compound; space group; functional; remark; heat of formation [eV per atom]
cubic SnAgLu2; Fm-3m; AM05; -; -0.45
In6SbPTe4; C2/m; OFR2; doubtful: it includes the strain energy of another functional's geometry; -0.28